DFT results

ZrPtNi₂Si₄ in Pm by DFT-PBEsol -> formation energy -0.6 eV/atom
Sr₃ZrTi₂O₉ in P4/mmm, +2% biaxial strain in the (110) plane, other dimensions held by MACE-MPA-0 (machine-learned potential) -> energy relative to the unstrained cell 12.11 meV/atom, mean in-plane stress, positive in tension 7.019 GPa
Al8P7As in R3m by DFT (r2SCAN) -> mean electron effective mass 0.33 m_e
PdCuNiSn in F-43m, at 7.5 GPa by PET-OMAD-S (machine-learned potential) -> volume 14 Å³/atom